{"compound": "2H-MoS₂", "space_group": "P6₃/mmc, No. 194", "system": "selenium–vacancy defect pair (Se_S–V_S), 2H polytype, at the measured lattice, charge 0, atom: Se with 3 Mo at 2.51 to 2.55 Å and 3 S at 3.10 to 3.21 Å, part of the defect", "method": "HSE06 ΔSCF on r²SCAN geometries", "remark": "such values missed their lab check, which had only other elements", "Se 3d BE shift referenced to the selenium-on-sulfur defect with charge 0 [eV]": -0.02}
{"compound": "amorphous In-Ga-Zn oxide (In:Ga:Zn = 3:2:1)", "system": "O atom (bonded to 2 In and 2 Zn; 2.53 Å from the defect) at an O vacancy holding one H (charge -1; as H on metal; the missing O was bonded to 1 In, 1 Ga and 2 Zn; nearest metals Ga at 1.8 Å, Zn at 1.8 Å, In at 2.4 Å, Zn at 2.4 Å and Ga at 2.6 Å)", "method": "r²SCAN", "remark": "not checked against measurements; a learned potential made the glass; it may ionize in a larger cell; metals trap two of the electrons, and in HSE06 such forms are almost never as stable as charge +1; without the cell's charged background, about 0.2 eV higher per unit of positive charge; with the core hole its sign may differ", "O 1s XPS binding energy shift (initial-state approximation) referenced to the mean of all O sites in the defect-free film [eV]": 0.11, "initial-state O 1s core-level binding energy shift relative to the same atom in the defect-free structure [eV]": 0.23}
{"compound": "monoclinic HfO₂", "space_group": "P2₁/c, No. 14", "system": "lanthanum–zirconium defect pair (La_Hf–Zr_Hf), charge 0, spin 1/2, about C1 symmetry, nucleus: La with 7 O at 2.24 to 2.44 Å, part of the defect, 2.36 Å from the atom with the most spin", "method": "r²SCAN on HSE06 geometries", "remark": "the isotropic part lacks core polarization", "¹³⁹La Fermi contact hyperfine coupling [MHz]": 144, "anisotropic ¹³⁹La hyperfine coupling constant b (A∥ = a + 2b) [MHz]": 44.8}
{"compound": "the aqueous cleavage of the Si-O bond of Si(OSiH3)(OH)2-OSiH3 (a cluster model of SiO2) by H3PO4", "system": "6 further explicit waters, etchant at 1 mol/L, associative path", "method": "ωB97M-V/SMD//B3LYP-D4", "remark": "this method missed its lab check", "electronic part (gas phase) of the Gibbs activation barrier at 25 °C [kJ mol⁻¹]": -39.4, "continuum solvation contribution to ΔG‡ at 25 °C [kJ mol⁻¹]": 25.4, "ΔZPE term of the free-energy barrier ΔG‡ at 25 °C [kJ mol⁻¹]": 19.6, "thermal enthalpy correction to ΔG‡ (excluding ZPE) at 25 °C [kJ mol⁻¹]": -6.6, "activation entropy term −TΔS‡ at 25 °C [kJ mol⁻¹]": 72.7}
{"compound": "Si(100)-(2×1) slab fully H-capped at the dimers, one H per dimer atom", "system": "etch step Cl(g) → Cl (on its neighbour Si), with the surface's Si-Si parted (the first reaction of Cl• near the Si-Si back bond of (*Si)2(*SiH)SiCl), 1.18 nm² supercell", "method": "rev-vdW-DF2//r²SCAN+rVV10", "remark": "r2SCAN+rVV10 missed its lab check on barriers; a barrierless path may exist; another bond may react more easily; its electronic state is in doubt; semilocal DFT tends to lower or remove radicals' barriers; the etchant has already bound at the start; the path was followed in a higher electronic state; the saddle covers only part of the step; the saddle may be that of another motion", "activation energy of the reverse reaction [eV]": 0.08}
{"compound": "hydroxylated anatase TiO₂(001) with 4.7×10¹⁴ cm⁻² terminal OH groups", "system": "reaction OH* + HCOOH → O2CH* + H2O (surface group's replacement), 1.28 nm² supercell", "method": "r²SCAN+rVV10", "remark": "not checked against measurements; a higher saddle may lie on the way; the saddle covers only a later part of the step; the saddle covers only part of the step", "backward barrier from the adsorbed products [eV]": 0.03}
{"compound": "bixbyite In₂O₃", "system": "tin–vacancy defect pair (Sn_In–V_In), on In bonded to 6 O at 2.18 Å on average and In bonded to 6 O at 2.19 Å on average, magnetization 1 μB per cell at charge +1 and 0 μB per cell at charge 0", "method": "r²SCAN", "remark": "one charge is never the lowest (negative U); a lower electronic state was found; such values missed their lab check", "Franck–Condon shift dFC in charge state +1, from the geometry of charge state 0 [eV]": 0.99, "S (q = +1, from the q = 0 geometry)": 30, "effective mode energy in charge state +1, one-dimensional +1/0 configuration coordinate [meV]": 29, "Franck–Condon shift dFC in charge state 0, from the geometry of charge state +1 [eV]": 1.21, "S (q = 0, from the q = +1 geometry)": 38, "effective mode energy in charge state 0, one-dimensional +1/0 configuration coordinate [meV]": 29}
{"compound": "wurtzite AlN", "space_group": "P6₃mc, No. 186", "system": "boron–yttrium defect pair (B_Al–Y_Al), charge +1, spin 1/2, about Cs symmetry, nucleus: Al with 4 N at 1.87 to 1.94 Å, 1.94 Å from the atom with the most spin", "method": "PBEsol on HSE06 geometries", "remark": "the isotropic part lacks core polarization", "²⁷Al Fermi contact coupling A_iso [MHz]": -19.0, "²⁷Al anisotropic hyperfine constant b (A∥ = a + 2b) [MHz]": 0.77}
{"compound": "diamond-cubic Ge", "space_group": "Fd-3m", "system": "Al on Ge's site next to S on Ge's site, at the measured lattice, charge 0, spin 1/2, about C3v symmetry, nucleus: Ge with 4 Ge at 2.45 Å, 6.1 Å from the atom with the most spin, mean of 6 alike", "method": "PBEsol on HSE06 geometries", "remark": "the cell is far too small for this state; sensitive to the k-mesh; the isotropic part lacks core polarization", "⁷³Ge isotropic HF parameter a [MHz]": -16.3, "⁷³Ge dipolar hyperfine constant T (A∥ = a_iso + 2T) [MHz]": -0.34}
{"compound": "CuBe", "space_group": "Pm-3m", "system": "in shear on (112) along [-1-11], other stresses relaxed", "method": "PBEsol", "remark": "not checked against measurements", "engineering shear strain at peak shear stress [%]": 29.8}
{"compound": "zinc-blende GaAs", "space_group": "F-43m", "system": "O on As's site next to Si on As's site, charge 0, Cs symmetry, local vibrational mode: the 5th highest of 6, mainly a stretch of Ga-Si", "method": "r²SCAN", "isotopic shift Δν in the harmonic approximation (³⁰Si relative to ²⁸Si at the Si atom of the defect) [cm⁻¹]": -8.5}
{"compound": "N₂(ads) on Mo(110) with an initial acetylacetonate coverage of 2.3 per nm²", "system": "1.75 nm² cell, acac: acetylacetonate", "method": "RPBE//rev-vdW-DF2", "remark": "the same calculation in rev-vdW-DF2 missed its lab check on clean surfaces; the layer rearranges into a higher form than its reference, and a lower one may exist; the layer has a lower arrangement that the search missed", "adsorbate binding energy (negative = attractive) [eV]": -0.28}
{"compound": "initially bare β-Si3N4(10-10), after adsorbing 6.8 HBr per nm²", "system": "1.32 nm² cell", "method": "RPBE//r²SCAN+rVV10", "remark": "a rebuilt layer, which a real surface needn't reach", "ΔE_vac vs. the unmodified surface (referenced to the potential deep in the slab) [eV]": -0.40}
{"compound": "the reaction Al(Me-amd)Cl* → AlCl* + Me-amd* on Al/Ru-terminated RuAl(110)", "system": "Me-amd: N,N'-dimethylacetamidinate", "method": "rev-vdW-DF2", "remark": "this method missed its lab check", "Ea from the adsorbed reactant [eV]": 0.12}
{"compound": "Ni2Si", "space_group": "Pnma", "system": "S migration by the interstitial mechanism", "method": "RPBE on rescaled r²SCAN geometries", "remark": "not checked against measurements; the small cell strains the interstitial, raising its energy; the small cell strains the saddle, raising its energy; an unconverged hop may be higher", "activation energy for migration along [010] neglecting zero-point energy [eV]": 0.14, "ZPE-corrected migration barrier in the [010] direction (ZPE from r2SCAN) [eV]": 0.13}
{"compound": "α-cristobalite SiO₂(101) with 4.9 Q³ silanols/nm²", "system": "As atom (in a molecule with no bond to the surface; bonded to 3 C) of intact adsorbed AsEt3, 0.61 nm⁻² coverage", "method": "HSE06 ΔSCF on r²SCAN+rVV10 geometries", "remark": "its lab check passed, but had no case like this; its calibration, in a metal, may not carry over", "EB(As 3d5/2) (adsorbate-free surface E_vac = 0, calibrated to one experimental line) [eV]": 47.32}
{"compound": "ZrC", "space_group": "Fm3̄m, No. 225", "system": "vacancy-assisted manganese migration, occupying the Zr lattice site, associated with a missing Zr atom", "method": "optB86b-vdW on r²SCAN geometries", "remark": "not checked against measurements; a lower path may be missing; activation energies built on it missed their lab check", "migration barrier in all three dimensions [eV]": 4.47, "peak energy of the highest impurity–vacancy exchange step, measured from the most strongly bound impurity–vacancy pair [eV]": 4.37}
{"compound": "adsorbed SiHCl₂ on NiSi(111) (mixed Ni/Si termination, CH₂CHCH₂ precoverage 1.7 nm⁻²)", "system": "supercell area of 1.16 nm²", "method": "r²SCAN+rVV10//rev-vdW-DF2", "remark": "the same calculation in rev-vdW-DF2 missed its lab check on clean surfaces", "formation energy (gas-phase references: HCl, SiH₄, H₂) [eV]": -2.86, "coverage-induced change in adsorption energy from the clean surface (positive if weaker) [eV]": -0.05}
{"compound": "Si₃H₈* → SiH₃SiH₂SiH₂* + H* on Si-terminated RhSi(011) (MnP type, b < a < c) with 8.8 Cl nm⁻² preadsorbed", "system": "supercell area of 1.58 nm²", "method": "RPBE//rev-vdW-DF2", "remark": "the barrier may be too low, as DFT didn't follow the whole path; the reactant is unbound in this method, so this means little", "Ea from the adsorbed reactant [eV]": 0.04}
{"compound": "cleavage of the Zn–O bond of the Zn(OH)(H₂O)₂–OIn(OH)₂(H₂O) cluster by H₃PO₄ in aqueous solution (model of In, Ga, Zn or Sn oxide, e.g. IGZO or ITO)", "system": "3 additional explicit water molecules, 1 M etchant, pathway in which the metal first binds the incoming group", "method": "LC-ωPBE-D3(BJ)/SMD//B3LYP-D4", "remark": "this method missed its lab check; includes the metal's uptake of water; the metal may hold too few waters; forms with a further bridge, which can be much lower, were left out", "free energy of the pre-reaction complex with respect to the isolated reactants at 25 °C [kJ mol⁻¹]": -67.0, "free energy of the Zn–O bond-forming transition state TS1 relative to the isolated reactants at 25 °C [kJ mol⁻¹]": -57.1, "relative Gibbs energy of TS2 (Zn-O cleavage and H transfer, 25 °C, separated reactants = 0) [kJ mol⁻¹]": -44.0}
{"compound": "bare tungsten (110) substrate", "system": "band of the C-C stretch of CH bonded to two C and W (mixed with the bend of CH bonded to two C and W; the higher in wavenumber of 2 such; 2 modes per cell) at the reacting site after the step RuCp2 → Ru(C5H5)* + C5H5*, 1.1 nm² surface cell", "method": "r²SCAN+rVV10", "remark": "not checked against measurements; the product may have lower forms", "infrared band strength per cell for out-of-plane polarisation [km/mol]": 0.1}
{"compound": "gas-phase reaction Hf(CH3O)(MeCp)2(CH3) + Si(NH2)4 → Hf(CH3O)(MeCp)(CH3)(NH2) + Si(NH2)3(cyclo[C(CH3)CHCHCHCH])", "system": "second reactant: a molecular model of an amino group; surface modeled: silicon nitride", "method": "ωB97X-D3(BJ)", "entropy change of the reaction at 298 K and 1 bar [J/(mol K)]": 61.1, "ΔZPE of reaction [kJ mol⁻¹]": -11.3}
{"compound": "ZnGaInO₄", "space_group": "P2/m, No. 10", "system": "tungsten–fluorine defect pair (W_In–Fᵢ), Ga and Zn ordered in rows, charge +1, spin 1/2, on the In site with 6 O at a mean 2.19 Å, about Cs symmetry, nucleus: Ga with 5 O at 1.86 to 2.09 Å, 3.64 Å from the atom with the most spin", "method": "r²SCAN on HSE06 geometries", "remark": "sensitive to the k-mesh; the isotropic part lacks core polarization; in a test radical the isotropic part was over 25% off the all-electron value", "gallium-69 contact hyperfine constant [MHz]": 17.9, "⁶⁹Ga anisotropic hyperfine parameter b (A∥ = a + 2b) [MHz]": 0.57}
{"compound": "bare zinc-blende ZnS(110)", "system": "etch step *ZnCl + HCl(g) → *ZnCl-Cl + H (on 1 S) (HCl splitting its H-Cl bond; once the site has reacted with 1 HCl), 1.22 nm² supercell", "method": "r²SCAN+rVV10", "remark": "not checked against measurements; other bonds change too", "net energy change ΔE from infinitely separated reactants to the lowest-energy product structure found for the same dissociation (whether or not bonded as in the equation) [eV]": -0.50}